HSE06 run on IrPtGe [F-43m], neutral Ge on the Pt site, 24-atom cell finished: electronic density of states near the Fermi level (within about 0.4 eV) = 0.211 states/eV per atom
PET-OMat-S (machine-learned potential) run on RhPd2Pt6 [Immm] finished: formation energy = -0.02 eV/atom
r2SCAN+rVV10 run on FeRh2Al8 [Immm], (001) surface, 10.7 Å film (remark: not the ground state) finished: net spin moment = 0.09 μ_B/atom
MACE-MPA-0+D3(BJ) (machine-learned potential) run on chalcopyrite ZnSnP2 [I-42d], Rh substituting for Zn, 1 in 10 finished: substitutional energy = 0.38 eV
HSE06 run on GaTaO4 (gallium tantalate) [Pbcn], (010) facet, 11.6 Å film finished: mean nearest-neighbour (NN) spacing = 1.885 angstrom, geometric slab thickness excluding atomic radii = 10.31 angstrom, minimum atomic pair distance r_min = 1.837 angstrom
HSE06 run on (100)-oriented Pt4CuAl3 surface [Fmmm], 9.9 Å film (remark: doubtful: it includes the strain energy of another functional's geometry) finished: surface energy = 1.81 J/m^2
r2SCAN run on Sc2TiO5 [Cmc21], Ca substitutional on Sc (site 1 of 2), 1 in 12 finished: a = 3.864 angstrom, b lattice parameter = 10.16 angstrom, length of lattice vector c = 10.32 angstrom, average distance from the impurity site to the 6 nearest atoms = 2.283 angstrom, atomic volume change ΔΩ/Ω0 = 1.485 %
r2SCAN run on ZrTi2NiSi4 [Pm], W substituting for Zr, 1 in 4 finished: a = 5.026 angstrom, b lattice parameter = 3.710 angstrom, length of lattice vector c = 6.295 angstrom, average distance from the impurity site to the 14 nearest atoms = 2.912 angstrom, atomic volume change ΔΩ/Ω0 = -1.704 %
r2SCAN+rVV10 run on Nb3Mn8Ir [P3m1], neutral Nb-on-Mn antisite (site 1 of 4), 36-atom cell, from the pure elements finished: E_form = 0.97 eV
PBEsol run on InBiSe2 [R3m], neutral Se vacancy (site 1 of 2), 28-atom cell, from the pure elements (remark: doubtful) finished: E_form = 1.92 eV
GW (G₀W₀@r2SCAN) run on TeAsI [P21/m] finished: calculated electronic band gap = 1.40 eV
SOGGA run on Co4Ni5 [I4/mmm], (100) surface, 7.4 Å film finished: net spin moment = 1.14 μ_B/atom